Simulation summary

MgZn$_2$Se$_3$ (Cc) by r2SCAN+rVV10 → hydrogenic donor ionization energy E$_D$ 33.3 meV, donor Bohr radius 25.8 Å, ε$_{static}$ (point-charge screening) 8.3
Ta$_5$Mn$_3$ (P4/mmm) by DFT-r2SCAN → net spin moment 0.00 Bohr magnetons per atom
Al$_2$Te$_4$O$_{11}$ (P2$_1$/c) by r2SCANh → ΔE$_f$ -1.72 eV/atom
FeIn$_3$Al$_8$Sb$_{12}$ (P1), element: Fe by r2SCAN+rVV10, calibrated → ⁵⁷Fe isomer shift 0.21 mm/s